Relaxed structures from a DFT study of a proton bound to O at the 180° domain wall on (110) in tetragonal PbTiO3

They can include metastable forms and reference structures, such as a clean host or a free molecule. Learned potentials proposed many of the starting structures, and made any amorphous part.

The defect with the wall at one place (HO132Pb44Ti44, charge +1), relaxed in r2SCAN+rVV10:
221
Lattice="8.2658 5.5229 0 -8.2658 5.5229 0 -0.0016 2.7615 30.3827" pbc="T T T"
O -2.071 2.481 0.031
O 2.062 2.481 0.031
O -2.071 8.004 0.031
O 2.062 8.004 0.031
Pb -0.277 1.223 1.431
O -4.059 3.877 1.4
Ti -2.258 3.939 1.373
O 0.075 3.877 1.4
Ti 1.875 3.939 1.373
O 4.207 3.877 1.4
Pb -4.41 6.745 1.431
Pb -0.278 6.745 1.431
Pb 3.856 6.745 1.431
O 0.074 9.4 1.4
Ti -2.258 9.461 1.373
Ti 1.875 9.462 1.373
O -1.945 2.522 2.774
O 2.188 2.522 2.774
O -6.088 5.291 2.76
O -1.955 5.291 2.76
O 2.178 5.291 2.759
O 6.311 5.291 2.76
O -1.945 8.045 2.774
O 2.188 8.045 2.774
O 0.09 1.15 4.119
Pb -4.499 3.926 4.136
Pb -0.366 3.926 4.136
Pb 3.767 3.926 4.137
Ti -6.398 6.683 4.14
O -4.043 6.673 4.12
Ti -2.265 6.682 4.141
O 0.09 6.673 4.119
Ti 1.868 6.682 4.14
O 4.223 6.673 4.119
Ti 6 6.683 4.14
Pb -0.367 9.449 4.135
O -1.954 2.526 5.532
O 2.179 2.526 5.532
O -6.083 5.292 5.523
O -1.95 5.292 5.522
O 2.183 5.292 5.522
O 6.316 5.292 5.523
O -1.954 8.049 5.533
O 2.178 8.049 5.532
Pb -0.374 1.156 6.901
O -4.046 3.915 6.911
Ti -2.277 3.915 6.898
O 0.087 3.915 6.909
Ti 1.856 3.917 6.897
O 4.221 3.915 6.91
Pb -4.506 6.677 6.902
Pb -0.371 6.677 6.9
Pb 3.759 6.677 6.905
Ti -2.276 9.439 6.897
O 0.086 9.437 6.91
Ti 1.855 9.439 6.896
O -1.954 2.538 8.29
O 2.179 2.536 8.29
O -6.089 5.297 8.286
O -1.952 5.299 8.283
O 2.179 5.298 8.285
O 6.313 5.299 8.287
O -1.953 8.061 8.292
O 2.177 8.059 8.291
Pb 3.756 3.923 9.646
O 0.08 1.158 9.672
Pb -4.517 3.914 9.65
Pb -0.376 3.92 9.652
Ti -6.416 6.68 9.656
O -4.047 6.674 9.671
Ti -2.275 6.677 9.655
O 0.078 6.678 9.667
Ti 1.848 6.681 9.662
O 4.217 6.677 9.671
Ti 5.989 6.68 9.661
Pb -0.375 9.446 9.651
O -1.954 2.533 11.049
O 2.184 2.526 11.049
O -6.1 5.292 11.045
O -1.959 5.29 11.043
O 2.167 5.285 11.044
O 6.307 5.293 11.048
O -1.958 8.051 11.058
O 2.169 8.051 11.053
Ti -2.285 3.923 12.423
Ti 1.871 3.914 12.434
Pb -4.49 6.695 12.361
Pb -0.379 6.715 12.398
Pb 3.733 6.696 12.382
Pb 7.891 6.721 12.414
O -4.049 9.442 12.447
Ti -2.272 9.457 12.423
Ti 1.846 9.466 12.438
O -4.063 3.92 12.454
O 0.087 3.888 12.469
O 0.068 9.43 12.46
O -1.966 5.28 13.803
O 2.152 5.272 13.81
O -6.061 8.035 13.808
O -1.987 8.042 13.825
O 2.148 8.045 13.816
O 6.246 8.035 13.798
O -1.972 10.806 13.811
O 2.148 10.796 13.816
Pb -0.252 4.142 15.093
Pb 3.88 9.467 15.129
Pb 3.863 4.042 15.156
O -4.116 6.628 15.19
O 0.028 6.624 15.173
O 4.125 6.65 15.175
Ti -6.108 6.716 15.237
Ti -2.242 6.731 15.209
Ti 1.859 6.721 15.198
Ti 5.916 6.697 15.156
Pb -0.262 9.549 15.176
O 0.077 12.158 15.156
H -0.17 1.685 15.898
O -2.087 5.234 16.531
O 2.03 5.236 16.54
O -2.129 10.747 16.52
O 2.076 10.759 16.545
O -6.24 7.989 16.577
O -2.124 7.987 16.596
O 1.993 8.004 16.594
O 6.191 7.971 16.571
Ti -1.889 3.905 17.916
Ti 2.2 3.942 17.95
Ti 2.23 9.438 17.937
Ti -1.936 9.473 17.943
O -0.105 3.885 17.969
Pb 0.234 6.734 18.028
Pb 4.394 6.724 18.027
O -4.27 9.393 17.962
O -0.137 9.414 17.953
O 4.018 9.37 17.954
Pb -3.855 6.708 18.053
Pb 0.295 12.17 18.224
O -2.222 5.277 19.324
O 1.91 5.279 19.335
O -2.235 8.034 19.34
O 1.896 8.03 19.34
O 6.039 8.029 19.336
O -2.232 10.809 19.323
O 1.915 10.799 19.341
O -6.364 8.021 19.352
Pb 0.321 3.929 20.737
O -4.251 6.66 20.707
Ti -1.912 6.668 20.726
O -0.132 6.66 20.693
Ti 2.225 6.674 20.725
O 4.005 6.665 20.689
Ti 6.331 6.679 20.742
Pb -3.81 9.433 20.729
Pb 4.471 9.439 20.712
O -0.141 12.175 20.675
Ti -6.024 6.675 20.769
Pb 0.327 9.413 20.752
O -2.223 5.277 22.094
O 1.904 5.28 22.095
O -6.355 8.038 22.105
O -2.224 8.04 22.1
O 1.905 8.041 22.099
O 6.042 8.038 22.097
O -2.234 10.803 22.091
O 1.907 10.803 22.1
Ti -1.905 3.911 23.495
O -0.136 3.9 23.479
Ti 2.229 3.912 23.498
Pb -3.799 6.671 23.506
Pb 0.326 6.67 23.499
Pb 4.454 6.67 23.51
O -4.269 9.425 23.482
Ti -1.907 9.428 23.491
O -0.138 9.428 23.476
Ti 2.234 9.428 23.498
O 4.001 9.423 23.483
Pb 0.323 12.192 23.517
O -2.225 5.285 24.861
O 1.905 5.285 24.861
O -6.362 8.038 24.855
O -2.225 8.04 24.856
O 1.906 8.038 24.854
O 6.038 8.037 24.853
O -2.23 10.809 24.858
O 1.903 10.808 24.861
Pb 0.321 3.92 26.264
Ti -6.043 6.677 26.257
O -4.265 6.666 26.265
Ti -1.909 6.677 26.259
O -0.131 6.666 26.266
Ti 2.22 6.677 26.259
O 3.999 6.666 26.263
Ti 6.353 6.676 26.256
Pb -3.81 9.443 26.262
Pb 0.321 9.443 26.262
Pb 4.456 9.443 26.264
O -0.134 12.188 26.26
O -2.218 5.283 27.624
O 1.914 5.283 27.624
O -6.362 8.04 27.613
O -2.227 8.04 27.613
O 1.905 8.04 27.612
O 6.038 8.04 27.612
O -2.219 10.806 27.624
O 1.913 10.806 27.624
Ti -1.914 3.937 29.024
O -0.113 3.873 28.987
Pb -3.894 6.745 28.972
Pb 0.238 6.745 28.974
Pb 4.372 6.745 28.973
O -4.246 9.395 28.987
O -0.113 9.396 28.986
O 4.02 9.396 28.986
Ti -6.047 9.46 29.023
Ti -1.914 9.46 29.023
Ti 2.219 9.46 29.023
Pb 0.239 12.268 28.972
O -6.234 8.001 30.354
O -2.1 8.002 30.354
O 2.033 8.002 30.353
O 6.165 8.002 30.353

The defect with the wall at one place (HO132Pb44Ti44, charge +1), relaxed in r2SCAN+rVV10:
221
Lattice="8.2658 5.5229 0 -8.2658 5.5229 0 -0.0016 2.7615 30.3827" pbc="T T T"
O -2.056 2.491 0.026
O 2.077 2.489 0.028
O -2.056 8.014 0.027
O 2.077 8.013 0.027
Pb -0.26 1.23 1.449
O -4.041 3.885 1.393
Ti -2.241 3.946 1.381
O 0.092 3.885 1.394
Ti 1.893 3.947 1.382
O 4.225 3.885 1.394
Pb -4.392 6.753 1.45
Pb -0.26 6.753 1.449
Pb 3.873 6.753 1.448
O 0.091 9.408 1.393
Ti -2.241 9.47 1.382
Ti 1.892 9.469 1.382
O -1.929 2.526 2.768
O 2.205 2.527 2.769
O -6.069 5.299 2.75
O -1.937 5.298 2.752
O 2.197 5.298 2.752
O 6.329 5.298 2.752
O -1.928 8.049 2.768
O 2.204 8.049 2.768
O 0.107 1.152 4.112
Ti -6.38 6.685 4.149
O -4.026 6.674 4.112
Ti -2.247 6.685 4.149
O 0.107 6.674 4.112
Ti 1.886 6.685 4.148
O 4.24 6.675 4.112
Ti 6.018 6.685 4.149
Pb -4.482 3.928 4.153
Pb -0.349 3.928 4.152
Pb 3.784 3.928 4.153
Pb -0.349 9.451 4.153
O -1.935 2.525 5.524
O 2.198 2.524 5.526
O -6.068 5.286 5.513
O -1.935 5.287 5.516
O 2.198 5.287 5.516
O 6.33 5.287 5.515
O -1.935 8.047 5.524
O 2.198 8.047 5.525
Pb -0.356 1.148 6.917
O -4.029 3.907 6.9
Ti -2.259 3.911 6.906
O 0.103 3.907 6.9
Ti 1.871 3.912 6.906
O 4.237 3.906 6.903
Pb -4.489 6.672 6.917
Pb -0.355 6.672 6.917
Pb 3.776 6.672 6.919
Ti -2.26 9.434 6.907
O 0.103 9.43 6.9
Ti 1.871 9.434 6.906
O -1.939 2.522 8.282
O 2.191 2.523 8.282
O -6.071 5.289 8.275
O -1.937 5.286 8.28
O 2.195 5.287 8.281
O 6.328 5.286 8.279
O -1.939 8.044 8.281
O 2.191 8.045 8.281
O 0.094 1.135 9.662
Pb -4.491 3.896 9.667
Pb -0.358 3.898 9.674
Pb 3.77 3.906 9.664
Ti -6.403 6.666 9.66
O -4.033 6.662 9.665
Ti -2.259 6.666 9.663
O 0.095 6.664 9.664
Ti 1.867 6.671 9.669
O 4.232 6.663 9.663
Ti 6.004 6.667 9.664
Pb -0.36 9.421 9.675
O -1.933 2.512 11.042
O 2.191 2.512 11.042
O -6.071 5.274 11.032
O -1.945 5.277 11.048
O 2.184 5.277 11.045
O 6.318 5.273 11.04
O -1.942 8.038 11.041
O 2.194 8.037 11.041
O -4.029 3.872 12.418
Ti -2.26 3.884 12.437
O 0.099 3.898 12.424
Ti 1.866 3.905 12.43
Pb -4.477 6.649 12.354
Pb -0.373 6.642 12.403
Pb 7.899 6.637 12.432
Pb 3.761 6.672 12.411
O -4.052 9.408 12.424
Ti -2.285 9.436 12.426
O 0.098 9.421 12.434
Ti 1.874 9.439 12.441
O -1.958 5.262 13.818
O 2.186 5.263 13.819
O -6.104 8.007 13.802
O -1.96 8.007 13.796
O 2.171 8.02 13.801
O 6.328 8.011 13.797
O -1.965 10.785 13.802
O 2.226 10.785 13.79
Pb -0.394 9.265 15.112
Pb -0.369 3.905 15.237
Pb 3.824 4.016 15.216
O -4.094 6.635 15.206
Ti -2.277 6.636 15.204
O 4.195 6.643 15.212
Ti -6.124 6.729 15.209
O 0.068 6.657 15.204
Ti 1.857 6.668 15.197
Ti 5.974 6.692 15.216
Pb 3.748 9.4 15.2
O 0.124 12.183 15.204
H 0.003 11.554 15.929
O -6.049 8.039 16.543
O -1.973 8.006 16.533
O 6.267 8.051 16.538
O -1.952 10.793 16.537
O -1.981 5.272 16.566
O 2.167 5.271 16.569
O 2.158 8.025 16.556
O 2.116 10.794 16.552
O 0.079 3.847 17.929
Pb -0.286 6.791 17.95
O -4.055 9.381 17.924
O 0.026 9.36 17.94
O 4.166 9.389 17.94
Ti -2.301 3.942 17.971
Ti 1.896 3.979 17.982
Pb 3.846 6.814 17.954
Pb -4.294 6.853 18.046
Ti -2.224 9.534 17.959
Ti 1.833 9.505 17.953
Pb -0.158 12.43 18.227
O -6.243 7.966 19.271
O -2.107 7.974 19.275
O 2.041 7.987 19.293
O 6.169 7.992 19.29
O -2.142 5.239 19.358
O 2.027 5.232 19.371
O -2.133 10.758 19.369
O 1.955 10.758 19.371
O -4.271 6.641 20.702
O -0.13 6.64 20.721
O 4.015 6.65 20.727
Ti -6.074 6.713 20.749
Ti -1.934 6.723 20.72
Ti 2.204 6.74 20.72
O -0.155 12.184 20.699
Pb 0.215 4.058 20.824
Ti 6.278 6.728 20.762
Pb -3.905 9.545 20.777
Pb 0.219 9.525 20.784
Pb 4.343 9.549 20.79
O -2.251 5.292 22.101
O 1.884 5.297 22.107
O -6.366 8.067 22.078
O -2.238 8.068 22.077
O 1.898 8.069 22.083
O 6.02 8.068 22.088
O -2.248 10.822 22.105
O 1.881 10.822 22.103
O -0.154 3.921 23.443
Ti -1.934 3.946 23.507
Ti 2.212 3.941 23.499
Pb -3.817 6.712 23.51
Pb 0.315 6.71 23.506
Pb 4.428 6.704 23.533
O -4.279 9.446 23.45
O -0.149 9.444 23.453
O 3.982 9.448 23.452
Ti -1.926 9.456 23.502
Ti 2.206 9.46 23.506
Pb 0.307 12.233 23.519
O -6.371 8.049 24.838
O -2.234 8.05 24.841
O 1.901 8.05 24.842
O 6.028 8.051 24.843
O -2.236 5.298 24.863
O 1.899 5.295 24.864
O -2.237 10.819 24.862
O 1.894 10.82 24.862
Pb 0.32 3.939 26.284
Ti -6.047 6.695 26.262
O -4.269 6.681 26.259
Ti -1.913 6.694 26.266
O -0.135 6.681 26.263
Ti 2.215 6.693 26.266
O 3.995 6.68 26.26
Ti 6.35 6.694 26.262
Pb -3.815 9.462 26.287
Pb 0.317 9.464 26.286
Pb 4.449 9.463 26.291
O -0.137 12.204 26.257
O -2.216 5.297 27.622
O 1.916 5.298 27.624
O -6.359 8.06 27.6
O -2.226 8.059 27.602
O 1.907 8.059 27.603
O 6.039 8.059 27.603
O -2.216 10.82 27.622
O 1.916 10.821 27.622
Ti -1.905 3.949 29.032
O -0.103 3.883 28.978
Pb -3.889 6.76 28.992
Pb 0.243 6.76 28.993
Pb 4.378 6.76 28.991
O -4.237 9.405 28.978
O -0.104 9.406 28.978
O 4.029 9.407 28.978
Ti -6.039 9.472 29.033
Ti -1.906 9.473 29.033
Ti 2.226 9.473 29.032
Pb 0.245 12.283 28.99
O -6.22 8.004 30.341
O -2.086 8.005 30.343
O 2.046 8.005 30.343
O 6.179 8.006 30.344
